| formula | space group | functional | average DOS within approximately ±0.4 eV of the Fermi level [states/eV per atom] |
|---|---|---|---|
| cubic Nb$_3$TiCN$_3$ | Pm-3m | HSE06 | 0.379 |